Simulation summary

At the rev-vdW-DF2 level, O2_ad on the iridium (111) facet already bearing Cp ligands at a surface density of 1.2 nm⁻² (supercell area of 1.61 nm²) shows a shortest adsorbate-to-substrate O–Ir bond distance of 1.97 Å and an intramolecular O–O bond length of the adsorbed species of 1.42 Å.